Simulation summary

Hf2SnN (R3m)
functional: OFR2
volume: 16 Å³ per atom

ZrVN2 (Pmma)
functional: GGA-PBEsol
volume: 10 Å³ per atom